First-principles data

dissociation of adsorbed TiI4 into adsorbed TiI3 and I on the Si-terminated C54-TiSi2(111) surface precovered with 8.8 CH3/nm², 1.36 nm² cell
functional: rev-vdW-DF2
remark: the surface itself rearranges; the layer rearranges into a higher form than its reference, and a lower one may exist; may include a further rebuilding of the surface
transition-state Ti–I bond length for the bond being broken: 3.69 angstrom
imaginary frequency of the transition state (magnitude, rigid slab): 9 cm-1
net Bader charge on the adsorbate in the activated complex: -0.36 e
zero-point vibrational energy correction to the forward reaction barrier: -0.01 eV